Calculations on Co2ITb2 (space group #194) with DFT-r2SCAN yield a formation enthalpy of -0.6 eV/atom. Calculations on CaLaAlGeN4 (space group I-4) with DFT-HSE06 yield a formation enthalpy of -1.0 eV/atom. With DFT-HSE06, we obtain for Cs2GeSe2Te (space group #12) a formation enthalpy of -0.9 eV/atom. Calculations on AlTi2Zn (space group #123) with DFT-PBEsol yield a formation enthalpy of -0.3 eV/atom. Calculations on PbBi2O4 (space group C2) with optB86b-vdW yield a formation enthalpy of -1.2 eV/atom. Calculations on B2C2Mg (space group #64) with DFT-r2SCAN yield a formation enthalpy of -0.2 eV/atom. Calculations on Pt17Te31 (space group P3m1) with r2SCAN+rVV10 yield a formation enthalpy of -0.4 eV/atom. Calculations on CN4Ti5 (space group #166) with DFT-r2SCAN yield a formation enthalpy of -1.8 eV/atom. Calculations on barium nickelate (BaNiO3) (space group #166) with r2SCAN+U yield a formation enthalpy of -1.8 eV/atom. With DFT-r2SCAN, we obtain for Ta2Re2C2N (space group P63/mmc) a formation enthalpy of -0.5 eV/atom. With DFT-HSE06, we obtain for magnesium metasilicate (MgSiO3) (space group #60) a formation enthalpy of -2.9 eV/atom. When it is measured, the formation enthalpy is -3087.9 kJ/mol for Mg2Si2O6 (protoenstatite, 298 K). Calculations on Ba2S3Sc (space group #12) with r2SCAN+rVV10 yield a formation enthalpy of -2.2 eV/atom. With r2SCAN+rVV10, we obtain for CuLiP4Rb4Sc2 (space group #111) a formation enthalpy of -0.9 eV/atom. With DFT-HSE06, we obtain for Gd2MgO6Zr (space group #146) a formation enthalpy of -3.4 eV/atom. With DFT-r2SCAN, we obtain for AsHfO5Tl (space group #76) a formation enthalpy of -2.2 eV/atom. Calculations on CaNaSb (space group #216) with r2SCAN+rVV10 yield a formation enthalpy of -0.9 eV/atom. Calculations on Li8Te12Th3Zr (space group #5) with DFT-r2SCAN yield a formation enthalpy of -1.3 eV/atom. Calculations on Cl6Cu2Re (space group #148) with r2SCAN+rVV10 yield a formation enthalpy of -0.8 eV/atom. With DFT-r2SCAN, we obtain for B3O6Ti (space group #12) a formation enthalpy of -2.7 eV/atom. With DFT-HSE06, we obtain for AgB3O5 (space group #33) a formation enthalpy of -2.1 eV/atom. Calculations on ZrI2 (space group P63/mmc) with r2SCAN+rVV10 yield a formation enthalpy of -1.0 eV/atom. In experiments on ZrI2 (phase not stated), the formation enthalpy is -62 kcal/mol (298 K). Calculations on AlSbSe4 (space group #23) with r2SCAN+rVV10 yield a formation enthalpy of -0.4 eV/atom. Calculations on C12Hf18Te5 (space group #162) with DFT-r2SCAN yield a formation enthalpy of -0.9 eV/atom. Calculations on AlFeNa2O4 (space group #82) with r2SCAN+U yield a formation enthalpy of -2.3 eV/atom. With DFT-r2SCAN, we obtain for CuPd3Sn4Zr4 (space group #215) a formation enthalpy of -0.7 eV/atom. With r2SCAN+rVV10, we obtain for B2C4CsN (space group #38) a formation enthalpy of -0.4 eV/atom. With DFT-r2SCAN, we obtain for Sc3Mn4Fe14In4Sn14 (space group Amm2) a formation enthalpy of -0.1 eV/atom. With DFT-r2SCAN, we obtain for GdGe39PS7Se32 (space group #1) a formation enthalpy of -0.2 eV/atom. Calculations on Ge2NbZr2 (space group #71) with DFT-r2SCAN yield a formation enthalpy of -0.7 eV/atom. With DFT-PBEsol, we obtain for Bi12TeO20 (space group I23) a formation enthalpy of -1.2 eV/atom. Calculations on Ga7IrO28Ti8 (space group #1) with DFT-HSE06 yield a formation enthalpy of -2.5 eV/atom. Calculations on CsAgHfTe3 (space group P21/m) with r2SCAN+rVV10 yield a formation enthalpy of -0.9 eV/atom.